First-principles data

We ran BEEF-vdW, on RPBE's structures on the (100) Rh2Bi surface (space group #62) (slab: large) and found that its E_ads of OH (BEEF-vdW) is 0.21 eV, its E_ads of OOH (BEEF-vdW) is 3.12 eV and its ΔE(*OH) − ΔE(*OOH) from DFT with BEEF-vdW is -2.91 eV.
We ran BEEF-vdW, on RPBE's structures on the (001) Pt4Ag3Au5 surface (space group #8) and found that its E_ads of OH (BEEF-vdW) is 0.92 eV, its E_ads of OOH (BEEF-vdW) is 4.05 eV and its ΔE(*OH) − ΔE(*OOH) from DFT with BEEF-vdW is -3.13 eV.
When the (100) Ni4Al3Si surface (space group #4) is calculated with BEEF-vdW, on RPBE's structures, the E_ads of OH (BEEF-vdW) is -1.03 eV, the ΔE_ads of Cl* (DFT, BEEF-vdW) is -1.51 eV and the BEEF-vdW adsorption energy difference E_ads(Cl) − E_ads(OH) is -0.48 eV.
When the (001) Nb7Pd14PtAu5 surface (space group #8) (slab: large) is calculated with BEEF-vdW, on RPBE's structures, the E_ads of OH (BEEF-vdW) is 0.89 eV.
We ran BEEF-vdW, on RPBE's structures on the (101) surface of PtAg2 (space group Immm) (slab: large) and found that its E_ads of OH (BEEF-vdW) is 0.68 eV, its E_ads of OOH (BEEF-vdW) is 3.75 eV and its ΔE(*OH) − ΔE(*OOH) from DFT with BEEF-vdW is -3.07 eV.